Within r2SCAN+U, orthorhombic FeNdO3 (Pnma) is found to have a volumetric mass density of 6.90 g/cm^3 and a decomposition energy ΔE_d (compound minus competing phases) of -37 meV per atom. When FeNdO3 (Pnma) is measured, the density is 7.007 g/cm³ (perovskite, from unit-cell volume).
Within DFT-HSE06, orthorhombic Al2ScN3 (Cmc2_1) is found to have a calculated band gap of 4.2 eV.
Within G0W0@HSE06, ScGeSeF5 (Imma) is found to have a lowest direct QP gap from one-shot GW starting from HSE06 of 4.90 eV and a difference between the lowest direct and fundamental band gaps (E_dir − E_g) from G₀W₀ on top of HSE06 of 0.30 eV.
monoclinic NbYF6 (Pm) was studied in DFT-r2SCAN, where its magnetic moment equals 0.0 μ_B/atom.
Within r2SCAN+U+rVV10, monoclinic Tc3ScCu3PrO12 (P2/c) is found to have a shear modulus of elasticity of 101 GPa and an E of 264 GPa.
Within DFT-r2SCAN, hexagonal PtLa2As2 (P6_3/mmc) is found to have a shear modulus of elasticity of 41 GPa and an E of 107 GPa.
Within DFT-r2SCAN, tetragonal Mo4NaO6 (P4/mbm) (no spin) is found to have a volumetric mass density of 6.43 g/cm^3, a cohesion energy of 5.57 eV per atom and an electronic density of states at the Fermi level N(E_F) of 0.307 per eV per atom.
triclinic Mo2Ba3As4 (P-1) was studied in DFT-r2SCAN (remark: the magnetic order is undecided), where its magnetic moment equals 0.0 μ_B/atom.
rhombohedral Cu2O3 (R-3c) was studied in DFT-HSE06, where its HSE06 bulk modulus equals 212 GPa, its modulus of rigidity from HSE06 equals 113 GPa and its E (HSE06) equals 287 GPa.
trigonal SnAlN (P-3m1) was studied in r2SCAN+rVV10, where its mean atomic volume equals 17 A^3/atom.
Within DFT-PBEsol, tetragonal MnNiN2 (I-42d) is found to have a magnetic moment of 0.0 μ_B/atom.
Within DFT-PBEsol, hexagonal GaSc2LiH2 (P6_3/mmc) is found to have a mean atomic volume of 13 A^3/atom.
YTiO3 (Cc) was studied in a test of r2SCAN+U's magnetic order (no splitting calculated) (remark: not an altermagnet), where its HSE06-calculated average altermagnetic (AM) splitting of opposite-spin bands equals 0.000 eV.
monoclinic Ru2Zn2O5 (C2/m) was studied in DFT-r2SCAN, where its magnetic moment equals 0.0 μ_B/atom.
Within DFT-r2SCAN, tetragonal AuCu2Pd6 (P4_2/mnm) is found to have a magnetic moment of 0.0 μ_B/atom.
Within DFT-r2SCAN, hexagonal AlGe3N5 (P6_3mc) is found to have a volumetric mass density of 5.29 g/cm^3, a decomposition energy ΔE_d (compound minus competing phases) of 97 meV per atom and a cohesion energy of 4.74 eV per atom.
Within r2SCAN+rVV10, In2GeSe5 (C2221) is found to have a calculated smallest direct band-gap energy E_g,dir of 1.40 eV.
Within r2SCAN+U+rVV10, BaDyFe4O7 (P1) is found to have a mean atomic volume of 14 A^3/atom.
Within DFT-r2SCAN, MnSi (Cmcm) is found to have a shear modulus of elasticity of 76 GPa and an E of 172 GPa.
Within DFT-r2SCAN, AgScO2 (R-3m) is found to have an enthalpy of formation of -2.4 eV per atom.
monoclinic Cu2Ba2Se3 (C2) was studied in DFT-r2SCAN, where its magnetic moment equals 0.0 μ_B/atom.
TiMn2C (P4/nmm) was studied in DFT-r2SCAN, where its enthalpy of formation equals -0.5 eV per atom.
monoclinic NbTa4Ti5Cu5O25 (P2_1) was studied in DFT-r2SCAN, where its magnetic moment equals 0.0 μ_B/atom.
AgHg4SbSe3 (P-43m) was studied in r2SCAN+rVV10, where its mean atomic volume equals 28 A^3/atom.
Within DFT-r2SCAN, Ca4Y4Mn2Fe3Zr3O24 (Cc) is found to have a mean atomic volume of 12 A^3/atom.
Within DFT-r2SCAN, orthorhombic GaVSi2 (Immm) is found to have a magnetic moment of 0.0 μ_B/atom.
The (331) surface of cubic Cs3Sb (Fm-3m) was studied in r2SCAN+rVV10 (remark: perhaps lowered by a distortion), where its specific surface energy equals 0.3 J/m2.
Within DFT-r2SCAN, tetragonal NbAlO4 (I4_1md) is found to have a volumetric mass density of 4.93 g/cm^3 and a cohesion energy of 6.60 eV per atom.
Within DFT-HSE06, CdSiP2 chalcopyrite is found to have a calculated band gap of 2.0 eV. As measured, it has a band gap of 2.21 eV (chalcopyrite, 300 K, pseudodirect, undoped).
Within r2SCAN+rVV10, rhombohedral Ag3K3As2 (R-3m) is found to have a calculated band gap of 1.3 eV.
Within r2SCAN+rVV10, rhombohedral AgMgAc2SbAs2 (R3m) is found to have a shear modulus of elasticity of 32 GPa and an E of 83 GPa.
orthorhombic BaRaSiO4 (Pnma) was studied in DFT-r2SCAN, where its negative of the reaction energy with ice equals 0.05 eV per molecule and its mass of H₂O taken up from ice in the first step relative to the material's initial mass equals 15.8 %.